When pyrite-type ruthenium disulfide (110) (5.9 Å thick film) is calculated with DFT (PBEsol), the mean distance to the nearest neighbour is 2.181 Å, the distance between the film's outermost nuclei is 5.687 Å and the shortest distance between two atoms is 2.123 Å.

When tetragonal Tl₂HgSiSe₄ (001) (I-42m, no. 121) (13.4 Å thick film) is calculated with DFT (r2SCAN), the mean distance to the nearest neighbour is 2.586 Å, the distance between the film's outermost nuclei is 13.01 Å and the shortest distance between two atoms is 2.253 Å.

We ran DFT (r2SCAN) on the (010) surface of FeIr5 (Cm) (5.4 Å film) and found that its mean distance to the nearest neighbour is 2.546 Å, its distance between the film's outermost nuclei is 3.863 Å and its shortest distance between two atoms is 2.517 Å.

When tetragonal GaAl₂BN₄ (100) (I-4, no. 82) (10.6 Å thick film) is calculated with DFT (r2SCAN), the mean distance to the nearest neighbour is 1.700 Å, the distance between the film's outermost nuclei is 10.02 Å and the shortest distance between two atoms is 1.510 Å.